{"formula": "(20-1)-oriented Cu2ZnGeTeS3 surface", "sg": "No. 8", "xc": "r2SCAN meta-GGA", "remark": "may be polar", "surface energy γ [J/m²]": 0.46}
{"formula": "(21-31)-oriented Co4GaSn3 surface", "sg": "No. 146", "xc": "r2SCAN meta-GGA", "surface energy γ [J/m²]": 1.00}
{"formula": "(010)-oriented Mn3Al2B2 surface", "sg": "No. 65", "case": "another cut", "xc": "r2SCAN meta-GGA", "surface energy γ [J/m²]": 1.89}
{"formula": "(102)-oriented Ti2NbZn surface", "sg": "No. 123", "xc": "r2SCAN meta-GGA", "surface energy γ [J/m²]": 1.94}
{"formula": "(011)-oriented Co3In2Sn2 surface", "sg": "No. 71", "xc": "r2SCAN meta-GGA", "surface energy γ [J/m²]": 1.02}
{"formula": "(110)-oriented L12-ordered Fe3Pt surface", "xc": "r2SCAN meta-GGA", "surface energy γ [J/m²]": 2.15}
{"formula": "(110)-oriented La2CuSn6 surface", "sg": "No. 38", "xc": "r2SCAN meta-GGA", "surface energy γ [J/m²]": 0.78}
{"formula": "(111)-oriented Zr3Se4 surface", "sg": "No. 65", "xc": "r2SCAN meta-GGA", "remark": "perhaps lowered by a distortion", "surface energy γ [J/m²]": 0.57}
{"formula": "Cu2HgSiSeS3", "sg": "Cm", "case": "(010) surface", "xc": "r2SCAN meta-GGA", "surface energy γ [J/m²]": 0.49}
{"formula": "(110)-oriented LiPrSb surface", "sg": "No. 129", "xc": "r2SCAN meta-GGA", "surface energy γ [J/m²]": 0.82}
{"formula": "Mn5Si3-type Zr5Si3", "sg": "P63/mcm", "case": "(11-22) surface", "xc": "r2SCAN meta-GGA", "surface energy γ [J/m²]": 1.91}
{"formula": "MgMoO4 (magnesium molybdate)", "sg": "No. 2", "case": "(111) slab", "xc": "r2SCAN meta-GGA", "surface energy γ [J/m²]": 0.75}
{"formula": "(11-24)-oriented hexagonal MnPtGa surface", "xc": "r2SCAN meta-GGA", "surface energy γ [J/m²]": 1.37}
{"formula": "(211)-oriented TaOs3 surface", "sg": "No. 221", "xc": "r2SCAN meta-GGA", "surface energy γ [J/m²]": 3.27}
{"formula": "BiTeSe4", "sg": "P2/m", "case": "(011) surface", "xc": "r²SCAN+rVV10", "surface energy γ [J/m²]": 0.26}
{"formula": "(011)-oriented MnFeAl12 surface", "sg": "No. 38", "xc": "r2SCAN meta-GGA", "surface energy γ [J/m²]": 1.35}
{"formula": "BaLa2Se4", "sg": "I-42d", "case": "(211) surface", "xc": "r2SCAN meta-GGA", "surface energy γ [J/m²]": 0.61}
{"formula": "Ti2ReB2", "sg": "P4/mbm", "case": "(111) surface", "xc": "r2SCAN meta-GGA", "surface energy γ [J/m²]": 3.58}
{"formula": "MnRh", "sg": "Pm-3m", "case": "(211) surface", "xc": "r2SCAN meta-GGA", "surface energy γ [J/m²]": 2.19}
{"formula": "(010)-oriented Mn3Fe3Ga2 surface", "sg": "No. 47", "xc": "r2SCAN meta-GGA", "surface energy γ [J/m²]": 1.89}
{"formula": "Cd3SiO5 (cadmium oxyorthosilicate)", "sg": "No. 215", "case": "(111) slab", "xc": "r2SCAN meta-GGA", "remark": "may be polar", "surface energy γ [J/m²]": 0.92}
{"formula": "(10-11)-oriented Fe6Si2B surface", "sg": "No. 189", "xc": "r2SCAN meta-GGA", "surface energy γ [J/m²]": 2.40}
{"formula": "Ca3N2", "sg": "R-3c", "case": "(01-12) surface", "xc": "r2SCAN meta-GGA", "surface energy γ [J/m²]": 0.91}
{"formula": "(HI)(I2)", "sg": "P21/c", "case": "(310) surface", "xc": "r²SCAN+rVV10", "surface energy γ [J/m²]": 0.16}
{"formula": "(411)-oriented IrAg8 surface", "sg": "No. 139", "xc": "r2SCAN meta-GGA", "surface energy γ [J/m²]": 1.12}
{"formula": "(110)-oriented Ag2InGaTe4 surface", "sg": "No. 82", "xc": "r²SCAN+rVV10", "surface energy γ [J/m²]": 0.39}
{"formula": "YAl", "sg": "Pm-3m", "case": "(210) surface", "xc": "r2SCAN meta-GGA", "surface energy γ [J/m²]": 1.34}
{"formula": "(010)-oriented TiTa2O6 surface", "sg": "No. 12", "xc": "r2SCAN meta-GGA", "surface energy γ [J/m²]": 0.86}
{"formula": "RaF2 (radium difluoride)", "sg": "No. 225", "case": "(331) slab", "xc": "r²SCAN+rVV10", "surface energy γ [J/m²]": 0.50}
{"formula": "(010)-oriented Ag2SnTeS2 surface", "sg": "No. 36", "xc": "r²SCAN+rVV10", "surface energy γ [J/m²]": 0.35}
{"formula": "(021)-oriented Bi2MoO6 surface", "sg": "No. 64", "xc": "r2SCAN meta-GGA", "remark": "perhaps lowered by a distortion", "surface energy γ [J/m²]": 0.54}
{"formula": "(10-12)-oriented MgZn2-type TiZn2 surface", "xc": "r2SCAN meta-GGA", "surface energy γ [J/m²]": 1.84}